Task: estimate the revTPSS result for a neutral Zn vacancy (site 1 of 5) in MgZn7O8 in Cm (32-atom cell) (remark: doubtful: the moment doesn't fit the electron count, so bands are partly filled on this k-mesh).
Answer: net spin moment of the cell 1.867 μB and largest spin moment on one atom 0.335 μB

Q: What does RS-DDH give for a P dopant on a Se site (site 1 of 4) in 4M-yttrium fluoroselenide (12.5% P) (remark: doubtful)?
A: The net spin moment of the cell is 0.333 μB and the largest spin moment on one atom is 0.093 μB.

Task: estimate the PBEsol+U result for a La dopant on a Ti site in ilmenite nickel titanate (1 in 8) (remark: not the ground state).
Answer: net spin moment of the cell 15 μB and largest spin moment on one atom 1.788 μB

Task: estimate the MS0 result for a neutral C vacancy (site 2 of 3) in tetragonal SnSi$_5$C$_6$ in P$\bar{4}$m2, no. 115 (48-atom cell) (remark: doubtful).
Answer: net spin moment of the cell 0.250 μB and largest spin moment on one atom 0.026 μB

Task: estimate the PBEsol+U result for a Pb dopant on a Sb site in a sheet of CoSb$_2$O$_3$Br$_2$ (12.5% Pb) (remark: not the ground state).
Answer: net spin moment of the cell 13 μB and largest spin moment on one atom 2.778 μB

Q: What does rVV10 give for a Ta dopant on a Hf site (site 3 of 4) in monoclinic ordered HfS$_{0.25}$Se$_{1.75}$ in Pm, no. 6 (1 in 8) (remark: doubtful: the moment doesn't fit the electron count, so bands are partly filled on this k-mesh)?
A: The net spin moment of the cell is 0.781 μB and the largest spin moment on one atom is 0.316 μB.

Q: What does LC-ωPBE give for a neutral Ba vacancy (6-fold site) in tetragonal Ba$_3$NiN$_2$O in P4/mmm, no. 123 (28-atom cell)?
A: The net spin moment of the cell is 6 μB and the largest spin moment on one atom is 1.257 μB.

Task: estimate the SCAN+rVV10 result for a neutral Rh-on-Mg antisite defect in cubic MgZrRhAl in F$\bar{4}$3m, no. 216 (32-atom cell) (remark: doubtful).
Answer: net spin moment of the cell 0.435 μB and largest spin moment on one atom 0.185 μB

Q: What does PBEsol give for a Cu dopant on a Mn site in kieserite-type H$_2$MnSeO$_5$ (1 in 4) (remark: not the ground state)?
A: The net spin moment of the cell is 14 μB and the largest spin moment on one atom is 4.073 μB.

Task: estimate the rev-vdW-DF2 result for Pt substituting for Cr in rhombohedral CrCl3 in R-3 (1 in 8).
Answer: net spin moment of the cell 22 μB and largest spin moment on one atom 2.851 μB

Q: What does r²SCAN+rVV10 give for a Zn dopant on an In site in tetragonal InAl$_4$P$_2$As$_3$ in I$\bar{4}$m2, no. 119 (1 in 5) (remark: doubtful: the moment doesn't fit the electron count, so bands are partly filled on this k-mesh)?
A: The net spin moment of the cell is 0.630 μB and the largest spin moment on one atom is 0.042 μB.

Q: What does r2SCAN give for a neutral F vacancy in kononovite (NaMgSO$_4$F) (32-atom cell)?
A: The net spin moment of the cell is 1 μB and the largest spin moment on one atom is 0.060 μB.

Task: estimate the r2SCAN result for a neutral N vacancy (site 1 of 8) in In7AlN8 in P3m1 (48-atom cell) (remark: doubtful: the moment doesn't fit the electron count, so bands are partly filled on this k-mesh).
Answer: net spin moment of the cell 0.751 μB and largest spin moment on one atom 0.068 μB

Task: estimate the PBEsol result for a neutral O vacancy (site 2 of 2) in Mg5NiO6 in C2/m (36-atom cell) (remark: doubtful: the moment doesn't fit the electron count, so bands are partly filled on this k-mesh).
Answer: net spin moment of the cell 5.84 μB and largest spin moment on one atom 1.505 μB

Q: What does PBEsol give for a neutral Ga-on-As antisite defect (site 1 of 3) in monoclinic Ga$_5$Al$_3$P$_5$As$_3$ in Pm, no. 6 (32-atom cell) (remark: doubtful)?
A: The net spin moment of the cell is 0.239 μB and the largest spin moment on one atom is 0.029 μB.

Task: estimate the r2SCAN result for a Ni dopant on a Zn site in tetragonal zinc oxide (ZnO) in I4cm, no. 108 (1 in 16).
Answer: net spin moment of the cell 2 μB and largest spin moment on one atom 1.623 μB

Q: What does PBEsol give for a Ge dopant on an Ag site in delafossite silver aluminate in R$\bar{3}$m, no. 166 (14.3% Ge) (remark: doubtful)?
A: The net spin moment of the cell is 0.443 μB and the largest spin moment on one atom is 0.053 μB.

Q: What does r2SCAN give for a Fe dopant on a Zn site (next to 3 Se and 1 Te) in monoclinic ordered ZnSe$_{0.8}$Te$_{0.2}$ in Cm, no. 8 (1 in 15)?
A: The net spin moment of the cell is 4 μB and the largest spin moment on one atom is 3.425 μB.

Task: estimate the HSE06 result for an As dopant on a Se site in monoclinic Ba$_2$RuO$_2$Se$_2$ in C2/m, no. 12 (25% As).
Answer: net spin moment of the cell 3 μB and largest spin moment on one atom 1.605 μB

Q: What does PBEsol give for a neutral Cl vacancy in rhombohedral Rb$_2$MnHgCl$_6$ in R$\bar{3}$, no. 148 (30-atom cell) (remark: not the ground state)?
A: The net spin moment of the cell is 14 μB and the largest spin moment on one atom is 4.228 μB.

Q: What does MS0 give for a neutral Si vacancy (site 6 of 7) in triclinic ordered Sn$_{0.1}$Ge$_{0.2}$Si$_{0.7}$ in P1, no. 1 (30-atom cell) (remark: doubtful: the run may have ended in a false, metastable or unconverged electronic or spin state)?
A: The net spin moment of the cell is 0.207 μB and the largest spin moment on one atom is 0.035 μB.

Task: estimate the r2SCAN result for a neutral Cr vacancy in AuCr4GaS8 in F-43m (28-atom cell) (remark: not the ground state).
Answer: net spin moment of the cell 18.01 μB and largest spin moment on one atom 2.873 μB

Q: What does LMBJ give for a Bi dopant on a S site in tetragonal cesium hydrosulfide (CsHS) in I4/m, no. 87 (1 in 8)?
A: The net spin moment of the cell is 1 μB and the largest spin moment on one atom is 0.419 μB.

Task: estimate the PBEsol result for neutral N at an interstitial site in filled skutterudite CeFe₄As₁₂ (34-atom cell).
Answer: net spin moment of the cell 0.966 μB and largest spin moment on one atom 0.173 μB

Q: What does SCAN+rVV10 give for a Se dopant on a F site in tetragonal potassium tetrafluorobromate (KBrF$_4$) in I4/mcm, no. 140 (1 in 16)?
A: The net spin moment of the cell is 1 μB and the largest spin moment on one atom is 0.513 μB.

Task: estimate the mBJ result for an As dopant on a S site (next to 2 Cd and 2 Zn) in orthorhombic CdZn$_3$S$_2$Se$_2$ in Amm2, no. 38 (25% As) (remark: doubtful).
Answer: net spin moment of the cell 1 μB

Q: What does PBEsol give for a neutral Li interstitial in Li2TlMnBr6 in P-1 (30-atom cell)?
A: The net spin moment of the cell is 13 μB and the largest spin moment on one atom is 4.098 μB.

Q: What does r²SCAN+D3(BJ) give for triclinic V$_4$O$_9$N in P1, no. 1 (close pair)?
A: The net spin moment of the cell is 2 μB and the largest spin moment on one atom is 1.320 μB.

Task: estimate the PBEsol+SOC result for Mn substituting for Cu (Mn(Cu)) in Cu₂HgSnTe₄ in I4̄2m (1 in 8) (remark: doubtful: the moment doesn't fit the electron count, so bands are partly filled on this k-mesh).
Answer: net spin moment of the cell 4.741 μB, largest spin moment on one atom 4.078 μB and largest orbital moment on one atom, in size 0.049 μB

Task: estimate the PBEsol result for Cl substituting for O in ScOF in P41212 (25% Cl) (remark: doubtful: the moment doesn't fit the electron count, so bands are partly filled on this k-mesh).
Answer: net spin moment of the cell 0.900 μB and largest spin moment on one atom 0.169 μB

Q: What does r²SCAN+rVV10 give for a Cr dopant on a Fe site in orthorhombic Li$_2$FeBr$_4$ in Cmmm, no. 65 (1 in 4)?
A: The net spin moment of the cell is 16 μB and the largest spin moment on one atom is 3.710 μB.

Task: estimate the LDA result for a neutral S vacancy (site 3 of 3) in rhombohedral HgZn$_3$S$_3$Te in R3m, no. 160 (32-atom cell).
Answer: net spin moment of the cell 0.000 μB and largest spin moment on one atom 0.000 μB